DFT results

formula, symmetry, functional, bulk elastic modulus [GPa]
InAl5N5As, No. 156, MACE-MPA-0 (machine-learned potential), 142
MnSnSe3, No. 146, MACE-MPA-0 (machine-learned potential), 32